Compound	Symmetry	Functional	Result	experimental value
orthorhombic Ti3Ir2NiGa2Al	Amm2	SevenNet-0 (machine-learned potential)	frequency of the lowest Γ-point optical mode (negative values denote imaginary frequencies) 58.87 1/cm	-
monoclinic ordered Y2Se0.5Te2.5	C2/m	MACE-MPA-0 (machine-learned potential)	frequency of the lowest Γ-point optical mode (negative values denote imaginary frequencies) 44.14 1/cm	-
Hf4MoIr3	I4/mmm	PET-OMat-S (machine-learned potential)	frequency of the lowest Γ-point optical mode (negative values denote imaginary frequencies) 87.97 1/cm	-
Ti2Ta2CoAl7	Imm2	PET-OMat-S (machine-learned potential)	frequency of the lowest Γ-point optical mode (negative values denote imaginary frequencies) 86.43 1/cm	-
Zn2SnSiAs4	Ama2	SevenNet-0 (machine-learned potential)	frequency of the lowest Γ-point optical mode (negative values denote imaginary frequencies) 44.69 1/cm	-
orthorhombic Co5Cu7	Cmmm	EAM (force field)	frequency of the lowest Γ-point optical mode (negative values denote imaginary frequencies) 79.70 1/cm	-
monoclinic KO3I	P21/m	PBEsol	frequency of the lowest Γ-point optical mode (negative values denote imaginary frequencies) 40.13 1/cm; mean electronic dielectric constant ε∞ 3.215; isotropically averaged refractive index n(λ → ∞) 1.793	KO3I (triclinic, P1): refractive index 1.8317 (single crystal, at 589 nm, middle principal value, 298 K)
cubic TiPtNiGa	F-43m	PET-OMat-S (machine-learned potential)	frequency of the lowest Γ-point optical mode (negative values denote imaginary frequencies) 41.18 1/cm	-